Calculated properties

HSE06+D3 run on ZnAl2SnP4 (space group I-4) finished: computed energy band gap = 2.09 eV
phonons alone in r²SCAN, at 300 K run on Dy2MgSi2 (space group P4/mbm) finished: r2SCAN electron mean free path at 300 K = 9.6 nm
r²SCAN+rVV10 run on monoclinic Ga2S3 finished: shear modulus of elasticity = 28 GPa, E-modulus = 69 GPa
r2SCAN meta-GGA run on B3 AlP finished: enthalpy of formation = -0.75 eV atom⁻¹; vs expt.: formation enthalpy = -166.5 kJ/mol (single crystal, 298 K)
r2SCAN meta-GGA run on CuAuSe3S (space group P21/m) finished: net magnetization = 0.00 Bohr magnetons per atom
the Bethe-Salpeter equation (on r²SCAN's bands) run on NaZn2(HPO4)(PO4) (space group P-1) finished: lowest singlet exciton binding energy from the Bethe–Salpeter equation = 1.047 eV, exciton singlet–triplet splitting = 225.8 meV, f_osc (first bright exciton, optimal polarization) = 0.4 per nm³, total oscillator strength of the lowest bright exciton = 0.13 per nm³, energy difference ΔE between the first non-dark singlet state and the lowest singlet state = 112 meV, E(first bright exciton) − E(S_1) = 296 meV
r2SCAN meta-GGA run on Ti6Be2C7 (space group R-3m) finished: bulk resistivity at room temperature = 12.8 μΩ·cm
perturbation theory (r²SCAN) run on TaRe5Te8 (space group P1), temperature: 600, bands: hse06, carriers: holes, doping: 19 finished: electronic dielectric constant supplied to AMSET = 15.8
MPB, on r²SCAN+rVV10 with the gap of HSE06 run on MgMo2N4H2 (space group P-3m1) finished: smallest distance between the centers of two waveguides for 1550 nm light = 1017 nm
an optimally tuned hybrid (PBE-based) run on Hg3V2O6 (space group C2/m) finished: tuned short-range Fock exchange fraction α = 37.2 %, mean-square spread of the Wannier orbital chosen for optimal tuning = 3.57 Å²
HSE06 hybrid DFT run on BeP2 (space group Pna21) finished: enthalpy of formation = -0.39 eV atom⁻¹
strained cells' levels (r²SCAN, without spin-orbit coupling) run on GaGeSbO6 (space group P42nm), temperature: 300, bands: hse06, carriers: electrons, doping: 19 finished: CBM deformation potential E_def = 11.6 eV
r²SCAN+rVV10 run on NaSbTe2 (space group Fd-3m) finished: bulk modulus B = 35 GPa
r2SCAN meta-GGA run on SrCaPbMoO6 (space group Pc) finished: ρ = 6.15 g/cm^3, E_compound − E_competing phases = 43 meV/atom, cohesive energy per atom = 5.43 eV atom⁻¹
r²SCAN+U run on NaMn2FeO6 (space group C2/m) finished: volume per atom = 12.3 Å³ per atom
anisotropic Eliashberg theory in r²SCAN run on YZr2N3 (space group P4/mmm), spin-orbit: if heavy finished: superconducting transition temperature from anisotropic Eliashberg theory in r2SCAN, including any correction for spin-orbit coupling = 13.7 K